{"compound": "PbZnSSe", "space_group": "R3m", "method": "BLYP", "volume [Å³ per atom]": 28.2}